| crystal | symmetry | functional | density of states within about 0.2 eV of the Fermi level [states/eV per atom] | mean Fermi velocity [10⁵ m/s] |
|---|---|---|---|---|
| CaLaInGa intermetallic | F-43m, No. 216 | vdW-DF | 0.756 | 4.859 |